chromium rhenium oxide (CrReO₆) [P4/mmm, tetragonal], at p = 10 GPa by r²SCAN => DOS at EF 0.272 states/eV per atom
MoB4 [Immm], +2% biaxial strain in the (001) plane by r²SCAN => near-Fermi-level density of states (DOS, window half-width ≈ 0.2 eV) 0.088 states/eV per atom
magnesium zinc oxide (MgZnO₂) [P3m1, trigonal] by GGA-PBE => me* 0.26 m_0
lithium magnesium zirconium oxide (Li₂MgZrO₄) [I-4m2, tetragonal] by r²SCAN => computed minimum direct energy gap 3.869 eV